Computed values

Formula	Space group	System	Theory	HSE06 mean relative line width of the phonon modes at room temperature from the Peierls-Boltzmann equation [%]
CsCuO	Cmcm	temperature: 300	Boltzmann equation in the hybrid HSE06	9.49